CCCHCHCCO(a) → CCHCHCC(a) + CO(a) on the molybdenum (111) surface | r²SCAN+rVV10//rev-vdW-DF2 (remark: the same calculation in rev-vdW-DF2 missed its lab check; the saddle has no imaginary mode on a rigid slab) | activation barrier relative to the adsorbed reactant 0.76 eV
ring cleavage of surface-bound cyclo[CCCHCHCCHCHCH] to give the open-chain species CCHCHCHCCHCHC* on Rh(111) | r²SCAN+rVV10//rev-vdW-DF2 (remark: the same calculation in rev-vdW-DF2 missed its lab check; the slab's lower magnetic state isn't used) | activation barrier relative to the adsorbed reactant 0.96 eV
the reaction CH3* → CH2* + H* on Ir(111) | rev-vdW-DF2 (remark: this method missed its lab check) | activation barrier relative to the adsorbed reactant 0.31 eV
dissociation of adsorbed PFO into adsorbed PO and F on Ru(0001) | rev-vdW-DF2 (remark: this method missed its lab check) | activation barrier relative to the adsorbed reactant 0.86 eV